Simulation summary

| compound | system | method | remark | result |
|---|---|---|---|---|
| low-density amorphous structure of InGaZnO4 at 5.53 grams per cubic centimetre | O atom (bonded to 2 In and 2 Zn at 1.89 to 2.38 Å), defect-free, quenched sample 1 | r2SCAN with semicore states | such values missed their lab check; a learned potential made the glass; the sign means little, as η is near 1 | oxygen-17 quadrupolar coupling C_Q -2.11 MHz |
| amorphous oxide with a metal composition of In:Ga:Zn = 3:1:2 | O atom (bonded to 1 In, 1 Ga and 1 Zn; 2.64 Å from the defect) at interstitial H (charge -1; as H on metal; nearest metals In at 1.7 Å, Ga at 1.9 Å, Zn at 2.9 Å, Ga at 3.0 Å and Ga at 3.2 Å) | LAK on r2SCAN geometries | such values missed their lab check; a learned potential made the glass; usually not the lowest form at this charge; the sign means little, as η is near 1 | oxygen-17 quadrupolar coupling C_Q -2.97 MHz |
| amorphous oxide with a metal composition of In:Ga:Zn = 2:1:1 | O atom (bonded to 2 In and 2 Zn; 3.89 Å from the defect) at interstitial H (charge +1; as a hydroxyl; nearest metals Zn at 2.5 Å, Ga at 2.5 Å, In at 2.6 Å, Ga at 2.7 Å and In at 2.8 Å) | HSE06 on r2SCAN geometries | such values missed their lab check; a learned potential made the glass | oxygen-17 quadrupolar coupling C_Q 2.09 MHz |
| amorphous oxide with a metal composition of In:Ga:Zn = 5:1:3 | O atom (bonded to 2 In and 2 Zn; 3.43 Å from the defect) at an O vacancy (charge +2; the missing O was bonded to 2 In and 1 Zn; nearest metals Zn at 2.2 Å, In at 2.3 Å, In at 2.7 Å, Zn at 3.2 Å and In at 3.3 Å) | LAK on r2SCAN geometries | such values missed their lab check; a learned potential made the glass; the sign means little, as η is near 1 | oxygen-17 quadrupolar coupling C_Q -1.87 MHz |
| amorphous oxide with a metal composition of In:Ga:Zn = 1:1:2 | O atom (bonded to 1 In and 3 Zn; 2.06 Å from the defect) at an O vacancy (charge +2; the missing O was bonded to 2 In and 2 Zn; nearest metals Zn at 1.7 Å, In at 2.6 Å, Ga at 3.0 Å, Zn at 3.1 Å and Zn at 3.2 Å) | LAK on r2SCAN geometries | such values missed their lab check; a learned potential made the glass; includes a lasting rearrangement of the glass | oxygen-17 quadrupolar coupling C_Q 4.00 MHz |
| amorphous ternary oxide containing indium and gallium in a mole ratio of 3 to 1 | O atom (bonded to 4 In; 3.05 Å from the defect) at interstitial H (charge -1; as a hydroxyl; nearest metals In at 2.6 Å, In at 2.8 Å, In at 2.8 Å, In at 2.9 Å and Ga at 3.0 Å) | HSE06 on r2SCAN geometries | such values missed their lab check; a learned potential made the glass; the structure isn't a minimum in HSE06; it may ionize in a larger cell; metals trap two of the electrons, and in HSE06 such forms are almost never as stable as charge +1; includes a lasting rearrangement of the glass | oxygen-17 quadrupolar coupling C_Q 3.29 MHz |
| glassy In2O3 | O atom (of a hydroxyl; neighbours In at 2.20 Å (which has 5 O), In at 2.24 Å (6 O), In at 2.35 Å (6 O); H at 0.990 Å; 0.99 Å from the defect) at interstitial H (charge -1; as a hydroxyl; nearest metals In at 2.6 Å, In at 2.7 Å, In at 2.8 Å, In at 2.9 Å and In at 3.0 Å) | DFT-r2SCAN | such values missed their lab check; a learned potential made the glass; metals trap two of the electrons, and in HSE06 such forms are almost never as stable as charge +1; includes a lasting rearrangement of the glass | oxygen-17 quadrupolar coupling C_Q -4.68 MHz; η (EFG) 0.44 |
| amorphous oxide with a metal composition of In:Ga:Zn = 3:1:1 | O atom (bonded to 3 In; 2.06 Å from the defect) at an O vacancy holding two H (charge +2; as one H on metal and a hydroxyl; the missing O was bonded to 1 In and 3 Zn; nearest metals In at 2.0 Å, Zn at 2.1 Å, Zn at 2.3 Å, Zn at 2.8 Å and Zn at 3.1 Å) | LAK on r2SCAN geometries | such values missed their lab check; a learned potential made the glass | oxygen-17 quadrupolar coupling C_Q 3.81 MHz |